Computed values

r2SCAN gives Al on Hf's site near the interface of amorphous HfO2 on amorphous Al2O3 (1.1 Å into the amorphous HfO2 from interface 2, at a site bonded to 6 O) (remark: one site in one model; shallow levels aren't counted; includes a wider rearrangement of the stack) a lowest-formation-energy charge state with the Fermi level at the valence band edge of amorphous HfO2 of 1 e and a stable charge state at the CBM of amorphous HfO2 of -1 e.